First-principles data

Crystal	Space group	Method	v_L (polycrystal) [km s⁻¹]	Shear sound speed (polycrystalline) [km s⁻¹]	θ_D from elastic constants [K]
Al2InGa3N6	C2/m, No. 12	PBE	7.529	4.279	659.5